carbon diselenide (Pa-3, no. 205) by PET-OMat-S (machine-learned potential) (remark: doubtful: it includes the strain energy of another functional's geometry) -> E_form 0.66 eV per atom